First-principles data

Task: estimate the r2SCAN+rVV10 result for the ScPt(110) (Pm-3m)/CaSnF<sub>6</sub>(01-12) (R-3) interface (remark: this method failed a lab check: work of separation).
Answer: interfacial work of separation 1.88 J m⁻²

Q: What does r2SCAN+rVV10 give for C2/m MgV2O6(10-1) on P63/mmc MoSe2(0001), fit 2?
A: The interfacial work of separation is 0.318 J m⁻², the d<sub>min</sub> (film–substrate) is 3.00 Å and the interfacial dipole is 0.148 eV.

Q: What does r2SCAN+rVV10 give for the CuBSe<sub>2</sub>(103) (I-42d)/MoS<sub>2</sub>(0001) (P6<sub>3</sub>/mmc) interface?
A: The interfacial work of separation is 0.296 J m⁻², the d<sub>min</sub> (film–substrate) is 2.30 Å and the interfacial dipole is 0.298 eV.

Task: estimate the r2SCAN+rVV10 result for the PtCoO<sub>2</sub>(01-12) (R-3m)/ZrO<sub>2</sub>(110) (Fm-3m) interface, coincidence cell 3 (remark: this method failed a lab check: work of separation).
Answer: interfacial work of separation 1.50 J m⁻²

Q: What does r2SCAN+rVV10 give for Fm-3m Co2MnGe(110) on C2/c ZrMo2O8(001) (remark: this method failed a lab check: work of separation)?
A: The interfacial work of separation is 1.23 J m⁻².

Q: What does r2SCAN+rVV10 give for the TaO<sub>2</sub>(110) (P4<sub>2</sub>/mnm)/Mo<sub>2</sub>C(111) (Pbcn) interface?
A: The interfacial work of separation is 2.36 J m⁻², the d<sub>min</sub> (film–substrate) is 2.09 Å and the work function difference (TaO<sub>2</sub> minus Mo<sub>2</sub>C) is 0.123 eV.

Q: What does r2SCAN+rVV10 give for the RuAl(100) (Pm-3m)/OsP<sub>2</sub>(101) (Pnnm) interface (remark: this method failed a lab check: work of separation)?
A: The interfacial work of separation is 5.22 J m⁻².

Q: What does r2SCAN+rVV10 give for the Au(111) (Fm-3m)/BaTe(100) (Fm-3m) interface (remark: this method failed a lab check: work of separation)?
A: The interfacial work of separation is 0.974 J m⁻².

Task: estimate the r2SCAN+rVV10 result for I41md NbP(101) on Fm-3m K2SnCl6(111), fit 3 (remark: this method failed a lab check: work of separation).
Answer: interfacial work of separation 1.60 J m⁻²

Q: What does r2SCAN+rVV10 give for the V<sub>2</sub>AlC(0001) (P6<sub>3</sub>/mmc)/Cu(110) (Fm-3m) interface, coincidence cell 3?
A: The interfacial work of separation is 4.11 J m⁻², the d<sub>min</sub> (film–substrate) is 2.43 Å and the work function difference (V<sub>2</sub>AlC minus Cu) is 0.358 eV.

Task: estimate the r2SCAN+rVV10 result for the ZrSi<sub>2</sub>(010) (Cmcm)/CaGe<sub>2</sub>O<sub>5</sub>(010) (P-1) interface (remark: this method failed a lab check: work of separation).
Answer: interfacial work of separation 1.71 J m⁻²

Q: What does r2SCAN+rVV10 give for the CuAl<sub>2</sub>(110) (I4/mcm)/YN(100) (Fm-3m) interface (remark: this method failed a lab check: work of separation)?
A: The interfacial work of separation is 1.58 J m⁻².

Q: What does r2SCAN+rVV10 give for the Ba<sub>2</sub>Nb<sub>5</sub>O<sub>9</sub>(001) (P4/mmm)/Rb<sub>2</sub>O(111) (Fm-3m) interface (remark: this method failed a lab check: work of separation)?
A: The interfacial work of separation is 1.25 J m⁻².

Q: What does r2SCAN+rVV10 give for Ni(111) on HfO2(111) (baddeleyite structure) (remark: this method failed a lab check: a work of adhesion's change between two substrates)?
A: The interfacial work of separation is 1.51 J m⁻², the work of adhesion W<sub>ad</sub> (at most 2γ_metal) is 1.51 J m⁻² and the Young's contact angle is 113 degrees.

Q: What does r2SCAN+rVV10 give for the RbHoO<sub>2</sub>(10-14) (R-3m)/SrGd<sub>2</sub>O<sub>4</sub>(101) (Pnma) interface, coincidence cell 2?
A: The interfacial work of separation is 1.35 J m⁻², the d<sub>min</sub> (film–substrate) is 2.25 Å and the interfacial dipole is -0.760 eV.

Task: estimate the r2SCAN+rVV10 result for the CoAl(100) (Pm-3m)/BiOI(001) (P4/nmm) interface (remark: this method failed a lab check: work of separation).
Answer: interfacial work of separation 1.36 J m⁻²

Task: estimate the r2SCAN+rVV10 result for Fm-3m NaBr(100) on P63/mmc CaIn2P2(10-10).
Answer: interfacial work of separation 0.284 J m⁻², d<sub>min</sub> (film–substrate) 2.91 Å and interfacial dipole -1.01 eV

Q: What does r2SCAN+rVV10 give for the BiOCl(001) (P4/nmm)/BiOBr(001) (P4/nmm) interface?
A: The interfacial work of separation is 0.380 J m⁻², the d<sub>min</sub> (film–substrate) is 3.64 Å and the interfacial dipole is 0.0913 eV.

Task: estimate the r2SCAN+rVV10 result for the HfZrS<sub>6</sub> bilayer (remark: this method failed a lab check: work of separation).
Answer: work of adhesion 0.325 J m⁻²

Task: estimate the r2SCAN+rVV10 result for Pd(111) on ZrSiO4(100) (zircon structure) (remark: this method failed a lab check: a work of adhesion's change between two substrates).
Answer: interfacial work of separation 1.01 J m⁻², work of adhesion W<sub>ad</sub> (at most 2γ_metal) 1.01 J m⁻² and Young's contact angle 118 degrees

Q: What does r2SCAN+rVV10 give for the HfH<sub>2</sub>(101) (I4/mmm)/Sn(110) (I4<sub>1</sub>/amd) interface, coincidence cell 2?
A: The interfacial work of separation is 1.62 J m⁻², the d<sub>min</sub> (film–substrate) is 2.43 Å and the work function difference (HfH<sub>2</sub> minus Sn) is -0.773 eV.

Q: What does r2SCAN+rVV10 give for Pnma CaZrO3(100) on Fd-3m Si(110), fit 2?
A: The interfacial work of separation is 1.97 J m⁻², the d<sub>min</sub> (film–substrate) is 1.69 Å and the interfacial dipole is -1.34 eV.

Task: estimate the r2SCAN+rVV10 result for the HfTe<sub>3</sub>(001) (P2<sub>1</sub>/m)/TiSi<sub>2</sub>(111) (Fddd) interface.
Answer: interfacial work of separation 0.678 J m⁻², d<sub>min</sub> (film–substrate) 2.75 Å and work function difference (HfTe<sub>3</sub> minus TiSi<sub>2</sub>) 0.193 eV

Task: estimate the r2SCAN+rVV10 result for the CdTe(110) (F-43m)/ScVO<sub>4</sub>(101) (I4<sub>1</sub>/amd) interface.
Answer: interfacial work of separation 0.334 J m⁻², d<sub>min</sub> (film–substrate) 2.43 Å and interfacial dipole 0.655 eV